HSE06 run on Ga1 In1 Se3 (R3m, No. 160), sheet, 1L (remark: doubtful) finished: conduction band minimum below the vacuum level = 5.5 eV
LDA run on Si5 Sn1(11-20) surface (P3m1, No. 156), H-passivated thin film, t = 7.9 Å finished: conduction band minimum below the vacuum level = 3.7 eV
HSE06+D3(BJ)-ATM run on Hf1 Pt1 S2 Se2(110) surface (Imm2, No. 44), d_slab = 10.6 Å finished: conduction band minimum below the vacuum level = 5.3 eV
PBE+D3 run on Bi1 Sb1 Se2 Te1 (R3m, No. 160), sheet, number of layers: 3 finished: conduction band minimum below the vacuum level = 4.8 eV